Relaxed structures from a DFT study of the reaction OH* → O* + H* (decomposition of an adsorbed fragment; the group's H moves to a surface Si atom that is two bonds from its site, and its O atom bonds to a surface Ge atom that is bonded to its site) at the two atoms of one dimer (Si-OH and Si-H) on otherwise clean Si0.5Ge0.5(001)-2×1, strained to the lattice of Si (−2.0%)

They can include metastable forms and reference structures, such as a clean host or a free molecule. Learned potentials proposed many of the starting structures, and made any amorphous part.

A slab (Ge55H34OSi57), relaxed in r2SCAN+rVV10 with the first 64 atoms held:
147
Lattice="15.3748 0 0 0 15.3748 0 0 0 25" pbc="T T F"
H 1.922 0.803 6.033
H 5.766 0.766 6
H 9.609 0.803 6.033
H 13.453 0.766 6
H 1.922 3.04 6.033
H 9.609 3.04 6.033
H 5.766 3.078 6
H 13.453 3.078 6
H 1.922 4.647 6.033
H 5.766 4.647 6.033
H 9.609 4.61 6
H 13.453 4.61 6
H 1.922 6.884 6.033
H 5.766 6.884 6.033
H 9.609 6.921 6
H 13.453 6.921 6
H 1.922 8.453 6
H 5.766 8.453 6
H 9.609 8.453 6
H 13.453 8.491 6.033
H 13.453 10.728 6.033
H 1.922 10.765 6
H 5.766 10.765 6
H 9.609 10.765 6
H 1.922 12.335 6.033
H 5.766 12.335 6.033
H 9.609 12.297 6
H 13.453 12.335 6.033
H 1.922 14.571 6.033
H 5.766 14.571 6.033
H 9.609 14.609 6
H 13.453 14.571 6.033
Si 1.922 1.922 7.018
Ge 5.766 1.922 7.018
Si 9.609 1.922 7.018
Ge 13.453 1.922 7.018
Si 1.922 5.766 7.018
Si 5.766 5.766 7.018
Ge 9.609 5.766 7.018
Ge 13.453 5.766 7.018
Ge 1.922 9.609 7.018
Ge 5.766 9.609 7.018
Ge 9.609 9.609 7.018
Si 13.453 9.609 7.018
Si 1.922 13.453 7.018
Si 5.766 13.453 7.018
Ge 9.609 13.453 7.018
Si 13.453 13.453 7.018
Si 0 1.922 8.424
Ge 3.844 1.922 8.424
Si 7.687 1.922 8.424
Ge 11.531 1.922 8.424
Ge 0 5.766 8.424
Si 3.844 5.766 8.424
Ge 7.687 5.766 8.424
Ge 11.531 5.766 8.424
Ge 0 9.609 8.424
Si 3.844 9.609 8.424
Si 7.687 9.609 8.424
Si 11.531 9.609 8.424
Ge 0 13.453 8.424
Ge 3.844 13.453 8.424
Si 7.687 13.453 8.424
Si 11.531 13.453 8.424
Si 7.68 0 9.783
Si 15.332 0.028 9.804
Ge 7.657 3.819 9.837
Ge 15.314 3.816 9.845
Si 3.866 3.863 9.774
Si 11.565 3.85 9.839
Ge 3.849 7.684 9.831
Si 15.356 7.685 9.818
Ge 3.877 11.501 9.831
Si 7.703 11.527 9.778
Si 11.563 11.536 9.773
Si 15.364 11.536 9.818
Ge 7.675 7.71 9.859
Ge 11.539 7.717 9.851
Ge 11.565 15.344 9.851
Ge 3.835 15.373 9.869
Si 1.854 0.025 11.147
Ge 1.961 3.816 11.144
Si 1.878 7.715 11.139
Si 1.908 11.51 11.118
Si 9.637 11.538 11.086
Si 9.58 15.364 11.136
Ge 9.627 3.852 11.203
Si 9.61 7.741 11.208
Si 13.489 0.011 11.284
Ge 5.708 3.813 11.29
Si 13.415 3.831 11.303
Ge 13.486 7.715 11.309
Ge 5.831 11.491 11.291
Ge 13.462 11.563 11.277
Ge 5.798 15.355 11.298
Ge 5.757 7.664 11.372
Si 9.624 13.439 12.443
Si 1.923 1.895 12.519
Si 9.606 1.876 12.506
Ge 1.897 5.79 12.538
Si 1.916 9.626 12.463
Si 9.62 9.674 12.484
Ge 1.907 13.444 12.496
Ge 9.548 5.833 12.618
Si 13.444 1.924 12.669
Si 13.513 9.646 12.722
Si 13.492 13.503 12.71
Ge 5.714 1.892 12.793
Ge 5.728 5.696 12.821
Ge 13.477 5.744 12.772
Ge 5.769 9.6 12.843
Ge 5.766 13.424 12.778
Ge 11.475 1.837 14.026
Ge 0.039 1.873 14.027
Si 0.113 9.553 13.993
Ge 11.492 9.635 13.985
Si 3.677 9.686 14.035
Si 7.864 9.699 14.024
Si 7.831 13.404 13.986
Ge 11.46 13.594 13.984
Ge 7.787 1.937 14.092
Si 3.687 1.985 14.075
Si 0.075 5.924 14.126
Si 3.745 13.261 14.083
Si 0.044 13.584 14.071
Ge 7.721 5.43 14.215
Ge 3.737 5.615 14.223
Ge 11.469 5.826 14.168
Si 0.94 3.899 14.842
Si 2.79 7.682 14.817
Si 0.946 11.576 14.776
Si 8.781 15.326 14.811
Si 10.519 3.8 14.879
Ge 2.858 15.299 14.881
Si 8.452 11.578 15.266
Ge 10.895 11.609 15.272
Si 10.9 7.799 15.375
O 7.63 6.753 15.477
Si 0.562 7.776 15.524
Si 8.547 8.089 15.566
Ge 0.477 0.009 15.687
Ge 11.043 0.003 15.685
Ge 3.217 11.471 15.661
Ge 8.292 3.647 15.829
Ge 3.193 3.726 15.753
H 7.858 11.593 16.632
H 11.621 7.853 16.679

A slab (Ge55H34OSi57), relaxed in r2SCAN+rVV10 with the first 64 atoms held:
147
Lattice="15.3748 0 0 0 15.3748 0 0 0 25" pbc="T T F"
H 1.922 0.803 6.033
H 5.766 0.766 6
H 9.609 0.803 6.033
H 13.453 0.766 6
H 1.922 3.04 6.033
H 9.609 3.04 6.033
H 5.766 3.078 6
H 13.453 3.078 6
H 1.922 4.647 6.033
H 5.766 4.647 6.033
H 9.609 4.61 6
H 13.453 4.61 6
H 1.922 6.884 6.033
H 5.766 6.884 6.033
H 9.609 6.921 6
H 13.453 6.921 6
H 1.922 8.453 6
H 5.766 8.453 6
H 9.609 8.453 6
H 13.453 8.491 6.033
H 13.453 10.728 6.033
H 1.922 10.765 6
H 5.766 10.765 6
H 9.609 10.765 6
H 1.922 12.335 6.033
H 5.766 12.335 6.033
H 9.609 12.297 6
H 13.453 12.335 6.033
H 1.922 14.571 6.033
H 5.766 14.571 6.033
H 9.609 14.609 6
H 13.453 14.571 6.033
Si 1.922 1.922 7.018
Ge 5.766 1.922 7.018
Si 9.609 1.922 7.018
Ge 13.453 1.922 7.018
Si 1.922 5.766 7.018
Si 5.766 5.766 7.018
Ge 9.609 5.766 7.018
Ge 13.453 5.766 7.018
Ge 1.922 9.609 7.018
Ge 5.766 9.609 7.018
Ge 9.609 9.609 7.018
Si 13.453 9.609 7.018
Si 1.922 13.453 7.018
Si 5.766 13.453 7.018
Ge 9.609 13.453 7.018
Si 13.453 13.453 7.018
Si 0 1.922 8.424
Ge 3.844 1.922 8.424
Si 7.687 1.922 8.424
Ge 11.531 1.922 8.424
Ge 0 5.766 8.424
Si 3.844 5.766 8.424
Ge 7.687 5.766 8.424
Ge 11.531 5.766 8.424
Ge 0 9.609 8.424
Si 3.844 9.609 8.424
Si 7.687 9.609 8.424
Si 11.531 9.609 8.424
Ge 0 13.453 8.424
Ge 3.844 13.453 8.424
Si 7.687 13.453 8.424
Si 11.531 13.453 8.424
Si 7.686 0.002 9.791
Si 15.325 0.026 9.811
Ge 7.662 3.82 9.839
Ge 15.327 3.811 9.837
Si 3.877 3.862 9.776
Si 11.577 3.851 9.841
Ge 3.84 7.687 9.819
Ge 11.555 7.717 9.843
Si 15.358 7.689 9.815
Ge 3.861 11.505 9.824
Si 7.703 11.524 9.776
Si 11.55 11.528 9.787
Si 15.353 11.537 9.817
Ge 3.842 -0.001 9.879
Ge 7.679 7.712 9.851
Ge 11.562 15.344 9.86
Si 1.853 0.028 11.147
Ge 1.97 3.81 11.141
Si 1.879 7.723 11.137
Si 1.897 11.517 11.114
Si 9.617 11.528 11.112
Ge 9.634 3.822 11.207
Si 9.62 7.751 11.188
Si 9.579 15.35 11.157
Ge 5.719 3.815 11.296
Si 13.436 3.806 11.289
Ge 5.751 7.693 11.341
Ge 13.494 7.731 11.308
Ge 5.816 11.535 11.264
Ge 13.459 11.567 11.281
Ge 5.81 15.361 11.316
Si 13.482 15.363 11.3
Si 1.929 1.896 12.526
Si 9.611 1.865 12.539
Ge 1.922 5.791 12.518
Si 1.902 9.634 12.462
Si 9.662 9.637 12.521
Ge 1.899 13.448 12.495
Si 9.635 13.427 12.469
Ge 9.63 5.844 12.591
Si 13.448 1.907 12.673
Ge 13.532 5.729 12.716
Si 13.48 9.655 12.732
Si 13.442 13.488 12.743
Ge 5.734 1.904 12.817
Ge 5.73 5.734 12.784
Ge 5.731 9.641 12.786
Ge 5.791 13.429 12.803
Ge 0.039 1.846 14.04
Si 0.094 9.545 13.988
Si 3.669 9.715 14.028
Si 7.8 9.766 13.993
Si 7.856 13.341 14.029
Ge 11.493 1.785 14.056
Si 3.697 1.992 14.082
Ge 7.801 1.955 14.145
Ge 11.568 5.798 14.13
Si 0.106 5.899 14.099
Ge 11.497 9.757 14.062
Si 3.744 13.272 14.072
Ge 11.418 13.407 14.05
Si 0.029 13.561 14.06
Ge 3.751 5.63 14.206
Ge 7.719 5.551 14.185
Si 0.95 3.872 14.837
Si 2.803 7.7 14.803
Si 0.938 11.562 14.777
Si 10.59 3.791 14.861
Si 8.265 7.701 14.912
Ge 2.86 15.305 14.882
Si 8.785 15.301 14.852
Si 8.587 11.536 15.342
Si 11.241 7.795 15.379
Si 0.571 7.759 15.499
Ge 3.208 3.741 15.746
Ge 3.213 11.489 15.661
Ge 11.061 11.579 15.724
Ge 11.052 15.293 15.672
Ge 0.478 15.353 15.686
Ge 8.347 3.755 15.816
O 9.619 7.724 15.807
H 12.015 7.795 16.647
H 7.784 11.527 16.603

A slab (Ge55H34OSi57), relaxed in r2SCAN+rVV10 with the first 64 atoms held:
147
Lattice="15.3748 0 0 0 15.3748 0 0 0 25" pbc="T T F"
H 1.922 0.803 6.033
H 5.766 0.766 6
H 9.609 0.803 6.033
H 13.453 0.766 6
H 1.922 3.04 6.033
H 9.609 3.04 6.033
H 5.766 3.078 6
H 13.453 3.078 6
H 1.922 4.647 6.033
H 5.766 4.647 6.033
H 9.609 4.61 6
H 13.453 4.61 6
H 1.922 6.884 6.033
H 5.766 6.884 6.033
H 9.609 6.922 6
H 13.453 6.922 6
H 1.922 8.453 6
H 5.766 8.453 6
H 9.609 8.453 6
H 13.453 8.491 6.033
H 13.453 10.728 6.033
H 1.922 10.765 6
H 5.766 10.765 6
H 9.609 10.765 6
H 1.922 12.335 6.033
H 5.766 12.335 6.033
H 9.609 12.297 6
H 13.453 12.335 6.033
H 1.922 14.571 6.033
H 5.766 14.571 6.033
H 9.609 14.609 6
H 13.453 14.571 6.033
Si 1.922 1.922 7.018
Ge 5.766 1.922 7.018
Si 9.609 1.922 7.018
Ge 13.453 1.922 7.018
Si 1.922 5.766 7.018
Si 5.766 5.766 7.018
Ge 9.609 5.766 7.018
Ge 13.453 5.766 7.018
Ge 1.922 9.609 7.018
Ge 5.766 9.609 7.018
Ge 9.609 9.609 7.018
Si 13.453 9.609 7.018
Si 1.922 13.453 7.018
Si 5.766 13.453 7.018
Ge 9.609 13.453 7.018
Si 13.453 13.453 7.018
Si 0 1.922 8.424
Ge 3.844 1.922 8.424
Si 7.687 1.922 8.424
Ge 11.531 1.922 8.424
Ge 0 5.766 8.424
Si 3.844 5.766 8.424
Ge 7.687 5.766 8.424
Ge 11.531 5.766 8.424
Ge 0 9.609 8.424
Si 3.844 9.609 8.424
Si 7.687 9.609 8.424
Si 11.531 9.609 8.424
Ge 0 13.453 8.424
Ge 3.844 13.453 8.424
Si 7.687 13.453 8.424
Si 11.531 13.453 8.424
Si 7.684 -0.001 9.79
Si 15.333 0.028 9.808
Ge 7.656 3.821 9.838
Ge 15.308 3.814 9.849
Si 3.865 3.862 9.774
Ge 3.85 7.683 9.829
Ge 7.672 7.711 9.85
Ge 11.55 7.713 9.844
Si 15.361 7.684 9.817
Ge 3.868 11.503 9.824
Si 7.694 11.529 9.774
Si 11.562 11.538 9.771
Si 15.367 11.536 9.816
Si 11.557 3.857 9.855
Ge 11.566 15.344 9.856
Ge 3.849 15.369 9.879
Si 1.86 0.025 11.147
Si 9.583 0.024 11.147
Ge 1.96 3.809 11.143
Si 1.882 7.71 11.14
Si 1.906 11.51 11.12
Si 9.631 11.578 11.075
Ge 9.609 3.873 11.225
Si 9.612 7.73 11.181
Si 13.49 0.017 11.291
Ge 5.706 3.797 11.286
Si 13.415 3.815 11.315
Ge 13.492 7.695 11.306
Ge 5.816 11.508 11.279
Ge 13.462 11.56 11.27
Ge 5.814 15.346 11.321
Ge 5.762 7.66 11.365
Si 9.614 9.681 12.417
Si 1.927 1.892 12.524
Si 9.624 1.9 12.526
Ge 1.91 5.785 12.536
Si 1.916 9.622 12.462
Ge 1.914 13.444 12.497
Si 9.596 13.467 12.461
Si 13.421 1.912 12.701
Ge 9.569 5.876 12.658
Si 13.535 9.638 12.7
Si 13.509 13.494 12.702
Ge 5.739 1.887 12.81
Ge 5.742 5.688 12.805
Ge 13.486 5.732 12.78
Ge 5.748 9.61 12.81
Ge 5.799 13.408 12.812
Ge 11.503 9.597 13.947
Ge 0.038 1.865 14.029
Ge 11.44 1.882 14.046
Si 0.119 9.543 13.998
Si 3.676 9.688 14.035
Si 7.85 9.811 13.957
Ge 11.488 13.649 13.994
Ge 7.812 1.932 14.113
Si 3.7 1.981 14.073
Si 0.09 5.908 14.122
Si 3.752 13.257 14.084
Si 7.853 13.275 14.067
Si 0.053 13.579 14.075
Ge 3.754 5.608 14.221
Ge 11.47 5.712 14.156
Ge 7.694 5.334 14.251
Si 0.953 3.884 14.844
Si 2.806 7.675 14.815
Si 0.949 11.57 14.777
Si 8.748 15.272 14.811
Ge 10.547 11.611 14.859
Ge 2.868 15.297 14.882
Si 8.582 7.878 14.953
Si 10.92 7.726 15.291
Si 10.827 3.765 15.362
O 7.543 6.782 15.482
Si 0.577 7.762 15.522
Si 8.264 11.505 15.602
Ge 0.486 0.006 15.689
Ge 11.012 0.027 15.682
Ge 3.218 11.47 15.664
Ge 3.209 3.719 15.753
Ge 8.375 3.617 15.88
H 11.585 3.733 16.651
H 11.309 7.888 16.721

A slab (Ge55H34OSi57), relaxed in r2SCAN+rVV10 with the first 64 atoms held:
147
Lattice="15.3748 0 0 0 15.3748 0 0 0 25" pbc="T T F"
H 1.922 0.803 6.033
H 5.766 0.766 6
H 9.609 0.803 6.033
H 13.453 0.766 6
H 1.922 3.04 6.033
H 9.609 3.04 6.033
H 5.766 3.078 6
H 13.453 3.078 6
H 1.922 4.647 6.033
H 5.766 4.647 6.033
H 9.609 4.61 6
H 13.453 4.61 6
H 1.922 6.884 6.033
H 5.766 6.884 6.033
H 9.609 6.922 6
H 13.453 6.922 6
H 1.922 8.453 6
H 5.766 8.453 6
H 9.609 8.453 6
H 13.453 8.491 6.033
H 13.453 10.728 6.033
H 1.922 10.765 6
H 5.766 10.765 6
H 9.609 10.765 6
H 1.922 12.335 6.033
H 5.766 12.335 6.033
H 9.609 12.297 6
H 13.453 12.335 6.033
H 1.922 14.571 6.033
H 5.766 14.571 6.033
H 9.609 14.609 6
H 13.453 14.571 6.033
Si 1.922 1.922 7.018
Ge 5.766 1.922 7.018
Si 9.609 1.922 7.018
Ge 13.453 1.922 7.018
Si 1.922 5.766 7.018
Si 5.766 5.766 7.018
Ge 9.609 5.766 7.018
Ge 13.453 5.766 7.018
Ge 1.922 9.609 7.018
Ge 5.766 9.609 7.018
Ge 9.609 9.609 7.018
Si 13.453 9.609 7.018
Si 1.922 13.453 7.018
Si 5.766 13.453 7.018
Ge 9.609 13.453 7.018
Si 13.453 13.453 7.018
Si 0 1.922 8.424
Ge 3.844 1.922 8.424
Si 7.687 1.922 8.424
Ge 11.531 1.922 8.424
Ge 0 5.766 8.424
Si 3.844 5.766 8.424
Ge 7.687 5.766 8.424
Ge 11.531 5.766 8.424
Ge 0 9.609 8.424
Si 3.844 9.609 8.424
Si 7.687 9.609 8.424
Si 11.531 9.609 8.424
Ge 0 13.453 8.424
Ge 3.844 13.453 8.424
Si 7.687 13.453 8.424
Si 11.531 13.453 8.424
Si 7.684 0.003 9.79
Si 15.333 0.025 9.808
Ge 7.656 3.821 9.837
Si 11.593 3.848 9.832
Ge 15.338 3.811 9.837
Si 3.886 3.866 9.778
Ge 3.859 7.688 9.839
Si 15.357 7.687 9.819
Ge 3.844 11.508 9.815
Si 7.688 11.529 9.77
Si 11.537 11.531 9.782
Si 15.343 11.533 9.823
Ge 7.673 7.711 9.859
Ge 11.533 7.717 9.856
Ge 11.567 15.343 9.853
Ge 3.845 15.373 9.876
Si 1.858 0.025 11.147
Ge 1.98 3.811 11.145
Si 1.882 7.72 11.139
Si 1.887 11.513 11.119
Si 9.604 11.529 11.097
Si 9.585 15.346 11.143
Ge 9.645 3.8 11.174
Si 9.599 7.758 11.216
Ge 5.792 11.56 11.242
Ge 5.724 3.847 11.311
Si 13.447 3.796 11.288
Ge 13.484 7.718 11.309
Ge 13.438 11.545 11.286
Ge 5.808 15.37 11.314
Si 13.489 15.353 11.289
Ge 5.772 7.744 11.39
Si 1.939 1.893 12.524
Si 9.619 1.855 12.521
Ge 1.942 5.79 12.527
Si 1.881 9.629 12.468
Si 9.537 9.673 12.521
Ge 1.896 13.446 12.497
Si 9.595 13.428 12.456
Ge 9.644 5.796 12.568
Si 13.466 1.893 12.664
Ge 13.564 5.715 12.721
Si 13.461 9.632 12.75
Si 13.459 13.473 12.73
Ge 5.731 1.915 12.804
Ge 5.754 5.763 12.828
Ge 5.752 9.725 12.813
Ge 5.794 13.44 12.798
Ge 11.51 1.733 14.032
Ge 0.053 1.849 14.036
Si 0.079 9.543 14.004
Si 3.665 9.729 14.016
Ge 11.408 9.656 14.01
Si 7.839 13.253 14.04
Ge 11.415 13.482 13.994
Ge 7.805 1.876 14.105
Si 3.703 1.992 14.084
Ge 11.583 5.698 14.112
Si 0.127 5.905 14.113
Si 7.775 9.955 14.082
Si 3.747 13.268 14.069
Si 0.029 13.564 14.066
Ge 7.771 5.345 14.173
Ge 3.763 5.638 14.233
Si 0.961 3.875 14.843
Si 2.81 7.716 14.804
Si 0.932 11.563 14.78
Si 8.746 15.226 14.779
Si 10.584 3.704 14.864
Ge 2.867 15.301 14.879
O 7.706 8.533 15.003
Si 8.681 7.267 15.07
Si 10.991 7.668 15.282
Ge 10.697 11.573 15.343
Si 0.58 7.765 15.516
Ge 3.205 11.49 15.661
Si 8.235 11.605 15.666
Ge 11.003 15.286 15.675
Ge 0.483 15.359 15.688
Ge 8.348 3.586 15.834
Ge 3.215 3.736 15.754
H 11.402 7.732 16.713
H 11.462 11.575 16.682

A slab (Ge55H36OSi57), relaxed in r2SCAN+rVV10 with the first 64 atoms held:
149
Lattice="15.3748 0 0 0 15.3748 0 0 0 25" pbc="T T F"
H 1.922 0.803 6.033
H 5.766 0.766 6
H 9.609 0.803 6.033
H 13.453 0.766 6
H 1.922 3.04 6.033
H 9.609 3.04 6.033
H 5.766 3.078 6
H 13.453 3.078 6
H 1.922 4.647 6.033
H 5.766 4.647 6.033
H 9.609 4.61 6
H 13.453 4.61 6
H 1.922 6.884 6.033
H 5.766 6.884 6.033
H 9.609 6.921 6
H 13.453 6.921 6
H 1.922 8.453 6
H 5.766 8.453 6
H 9.609 8.453 6
H 13.453 8.491 6.033
H 13.453 10.728 6.033
H 1.922 10.765 6
H 5.766 10.765 6
H 9.609 10.765 6
H 1.922 12.335 6.033
H 5.766 12.335 6.033
H 9.609 12.297 6
H 13.453 12.335 6.033
H 1.922 14.571 6.033
H 5.766 14.571 6.033
H 9.609 14.609 6
H 13.453 14.571 6.033
Si 1.922 1.922 7.018
Ge 5.766 1.922 7.018
Si 9.609 1.922 7.018
Ge 13.453 1.922 7.018
Si 1.922 5.766 7.018
Si 5.766 5.766 7.018
Ge 9.609 5.766 7.018
Ge 13.453 5.766 7.018
Ge 1.922 9.609 7.018
Ge 5.766 9.609 7.018
Ge 9.609 9.609 7.018
Si 13.453 9.609 7.018
Si 1.922 13.453 7.018
Si 5.766 13.453 7.018
Ge 9.609 13.453 7.018
Si 13.453 13.453 7.018
Si 0 1.922 8.424
Ge 3.844 1.922 8.424
Si 7.687 1.922 8.424
Ge 11.531 1.922 8.424
Ge 0 5.766 8.424
Si 3.844 5.766 8.424
Ge 7.687 5.766 8.424
Ge 11.531 5.766 8.424
Ge 0 9.609 8.424
Si 3.844 9.609 8.424
Si 7.687 9.609 8.424
Si 11.531 9.609 8.424
Ge 0 13.453 8.424
Ge 3.844 13.453 8.424
Si 7.687 13.453 8.424
Si 11.531 13.453 8.424
Si 7.679 0 9.785
Si 15.33 0.028 9.808
Ge 7.672 3.82 9.835
Si 11.581 3.846 9.836
Ge 15.322 3.813 9.845
Si 3.88 3.866 9.778
Ge 3.843 7.689 9.823
Ge 7.669 7.712 9.849
Ge 11.549 7.717 9.839
Si 15.359 7.686 9.815
Ge 3.872 11.503 9.83
Si 7.7 11.527 9.784
Si 11.536 11.531 9.789
Si 15.36 11.536 9.818
Ge 11.564 15.345 9.854
Ge 3.842 15.371 9.876
Si 1.855 0.028 11.148
Ge 1.971 3.814 11.142
Si 1.878 7.717 11.137
Si 1.902 11.513 11.117
Si 9.612 11.518 11.131
Si 9.577 15.369 11.14
Ge 9.646 3.841 11.193
Si 9.613 7.718 11.173
Si 13.485 0.01 11.293
Ge 5.729 3.835 11.291
Si 13.43 3.812 11.304
Ge 13.491 7.708 11.302
Ge 5.822 11.517 11.289
Ge 13.452 11.56 11.27
Ge 5.806 15.353 11.314
Ge 5.747 7.698 11.354
Si 1.924 1.897 12.523
Si 9.628 1.879 12.504
Ge 1.919 5.79 12.53
Si 1.905 9.628 12.463
Si 9.57 9.607 12.503
Ge 1.906 13.447 12.494
Si 9.586 13.45 12.465
Ge 9.623 5.828 12.573
Si 13.426 1.91 12.694
Si 13.51 9.645 12.71
Si 13.493 13.49 12.711
Ge 5.707 1.91 12.784
Ge 5.751 5.74 12.799
Ge 13.502 5.734 12.752
Ge 5.767 9.63 12.832
Ge 5.793 13.426 12.815
Ge 11.44 1.843 14.041
Ge 0.036 1.861 14.034
Si 0.103 9.543 13.996
Ge 11.493 9.56 13.981
Si 3.675 9.701 14.025
Ge 11.464 13.62 14.003
Ge 7.784 1.913 14.066
Si 3.69 1.992 14.079
Ge 7.772 5.79 14.137
Ge 11.496 5.768 14.116
Si 0.095 5.909 14.108
Si 7.828 9.702 14.075
Si 3.745 13.264 14.08
Si 7.843 13.313 14.075
Si 0.045 13.573 14.071
Ge 3.761 5.629 14.21
Si 0.95 3.885 14.837
Si 2.8 7.692 14.807
Si 0.941 11.564 14.778
Ge 10.519 11.58 14.867
Ge 2.862 15.302 14.882
Si 8.76 15.292 14.86
Si 10.919 3.794 15.298
Ge 8.495 3.827 15.39
Si 11.164 7.71 15.436
Si 8.076 7.786 15.407
Si 0.57 7.76 15.514
Si 8.243 11.517 15.567
Ge 0.481 -0.001 15.688
Ge 11.035 0.012 15.706
Ge 3.207 3.741 15.745
Ge 3.212 11.475 15.661
O 9.622 7.736 16.008
H 7.164 7.82 16.582
H 12.076 7.795 16.605
H 11.482 3.748 16.679
H 7.923 3.756 16.812

A slab (Ge55H34OSi57), relaxed in r2SCAN+rVV10 with the first 64 atoms held:
147
Lattice="15.3748 0 0 0 15.3748 0 0 0 25" pbc="T T F"
H 1.922 0.803 6.033
H 5.766 0.766 6
H 9.609 0.803 6.033
H 13.453 0.766 6
H 1.922 3.04 6.033
H 9.609 3.04 6.033
H 5.766 3.078 6
H 13.453 3.078 6
H 1.922 4.647 6.033
H 5.766 4.647 6.033
H 9.609 4.61 6
H 13.453 4.61 6
H 1.922 6.884 6.033
H 5.766 6.884 6.033
H 9.609 6.921 6
H 13.453 6.921 6
H 1.922 8.453 6
H 5.766 8.453 6
H 9.609 8.453 6
H 13.453 8.491 6.033
H 13.453 10.728 6.033
H 1.922 10.765 6
H 5.766 10.765 6
H 9.609 10.765 6
H 1.922 12.335 6.033
H 5.766 12.335 6.033
H 9.609 12.297 6
H 13.453 12.335 6.033
H 1.922 14.571 6.033
H 5.766 14.571 6.033
H 9.609 14.609 6
H 13.453 14.571 6.033
Si 1.922 1.922 7.018
Ge 5.766 1.922 7.018
Si 9.609 1.922 7.018
Ge 13.453 1.922 7.018
Si 1.922 5.766 7.018
Si 5.766 5.766 7.018
Ge 9.609 5.766 7.018
Ge 13.453 5.766 7.018
Ge 1.922 9.609 7.018
Ge 5.766 9.609 7.018
Ge 9.609 9.609 7.018
Si 13.453 9.609 7.018
Si 1.922 13.453 7.018
Si 5.766 13.453 7.018
Ge 9.609 13.453 7.018
Si 13.453 13.453 7.018
Si 0 1.922 8.424
Ge 3.844 1.922 8.424
Si 7.687 1.922 8.424
Ge 11.531 1.922 8.424
Ge 0 5.766 8.424
Si 3.844 5.766 8.424
Ge 7.687 5.766 8.424
Ge 11.531 5.766 8.424
Ge 0 9.609 8.424
Si 3.844 9.609 8.424
Si 7.687 9.609 8.424
Si 11.531 9.609 8.424
Ge 0 13.453 8.424
Ge 3.844 13.453 8.424
Si 7.687 13.453 8.424
Si 11.531 13.453 8.424
Si 7.683 0 9.791
Si 15.33 0.028 9.809
Ge 7.665 3.822 9.841
Ge 15.318 3.812 9.844
Si 3.874 3.863 9.775
Si 11.57 3.851 9.849
Ge 3.843 7.687 9.821
Ge 7.669 7.712 9.846
Ge 11.552 7.716 9.84
Si 15.36 7.685 9.813
Ge 3.865 11.505 9.822
Si 7.7 11.526 9.779
Si 11.546 11.53 9.783
Si 15.363 11.537 9.813
Ge 11.564 15.345 9.858
Ge 3.85 15.372 9.881
Si 1.858 0.029 11.146
Ge 1.968 3.809 11.14
Si 1.88 7.713 11.135
Si 1.902 11.515 11.116
Si 9.62 11.532 11.116
Si 9.579 0.007 11.152
Ge 9.629 3.83 11.22
Si 9.61 7.712 11.175
Si 13.487 0.015 11.294
Ge 5.715 3.812 11.29
Si 13.428 3.804 11.305
Ge 5.751 7.685 11.348
Ge 13.494 7.701 11.301
Ge 5.813 11.533 11.271
Ge 13.459 11.566 11.263
Ge 5.815 15.364 11.326
Si 1.927 1.894 12.526
Si 9.62 1.874 12.55
Ge 1.915 5.787 12.527
Si 1.906 9.627 12.454
Si 9.6 9.612 12.485
Ge 1.909 13.447 12.495
Si 9.589 13.447 12.461
Ge 9.635 5.844 12.616
Si 13.417 1.91 12.705
Ge 13.501 5.725 12.748
Si 13.528 9.647 12.691
Si 13.498 13.492 12.705
Ge 5.747 1.908 12.82
Ge 5.744 5.724 12.787
Ge 5.737 9.638 12.79
Ge 5.796 13.425 12.814
Ge 0.036 1.863 14.031
Si 0.111 9.546 13.989
Ge 11.523 9.57 13.97
Si 3.669 9.703 14.02
Si 7.794 9.784 14.021
Ge 11.474 13.641 13.997
Ge 11.441 1.873 14.064
Si 3.701 1.99 14.073
Ge 11.517 5.714 14.148
Si 0.093 5.904 14.106
Si 3.748 13.267 14.079
Si 7.85 13.314 14.067
Si 0.047 13.579 14.072
Ge 7.804 2.007 14.153
Ge 7.725 5.512 14.195
Ge 3.76 5.617 14.207
Si 0.952 3.883 14.841
Si 2.804 7.685 14.795
Si 0.944 11.57 14.773
Si 8.731 15.326 14.832
Si 8.23 7.68 14.893
Ge 10.548 11.593 14.852
Ge 2.866 15.307 14.882
Si 10.831 3.781 15.35
Si 11.205 7.699 15.399
Si 0.574 7.76 15.506
Si 8.269 11.523 15.583
Ge 0.484 0.004 15.688
Ge 11.004 0.017 15.69
Ge 3.211 3.733 15.746
Ge 3.214 11.477 15.658
O 9.584 7.718 15.802
Ge 8.372 3.757 15.862
H 11.575 3.747 16.647
H 11.971 7.82 16.664
